{"formula": "Ga2AlAs3", "sg": "Imm2", "xc": "HSE06@PBE", "computed band gap [eV]": 1.7}
{"formula": "Ti2PtPdSi4", "sg": "Pm", "xc": "rev-vdW-DF2", "computed band gap [eV]": 0.0}